Calculated properties

Formula; Space group; Case; Functional; Result
CoNi5; P2/m; -; GGA-PBEsol; "lattice constant a 4.247 Å; b 2.440 Å; unit-cell parameter c 6.002 Å; theoretical density 9.409 g/cm3; avg. NN distance rNN 2.437 Å; lattice angle β of the conventional cell 90.24 °"
Hf2Ir5Pt; Pbam; neutral iridium vacancy (V_Ir) (site 1 of 3), 32-atom cell; r²SCAN+SOC; density of states within about 0.4 eV of the Fermi energy 0.646 states/eV per atom
(110)-oriented Ca3Ag2Zn surface; P4/mmm; 7.7 Å film; r²SCAN+SOC; surface formation energy 0.69 J m⁻²
ordered CuGa0.5Al0.5O2; Pmma; neutral interstitial fluorine atom (F_i), 32-atom cell; optB88-vdW; "total spin magnetic moment of the cell 0.999 μ_B; max. atomic spin moment ms 0.286 μ_B"